At the rVV10 level, ZnSnS<sub>3</sub> (R-3, no. 148) shows a mean atomic volume of 22 Å^3/atom.
At the PET-OMat-S (machine-learned potential) level, Hf<sub>4</sub>Ta<sub>3</sub>WSi<sub>4</sub> (I-42m, no. 121) shows a mean atomic volume of 18 Å^3/atom.
At the HSE06 hybrid DFT level, half-Heusler TaIrSn shows a mean atomic volume of 20 Å^3/atom.
According to PET-OMat-S (machine-learned potential), Li<sub>2</sub>RbPSe<sub>4</sub> (I-42m, no. 121) has a mean atomic volume of 27 Å^3/atom.